Calculated properties

Within DFT-r2SCAN, Mg₂CoO₄ in Fd3̄m, #227 is found to have a formation energy of -2.09 eV per atom.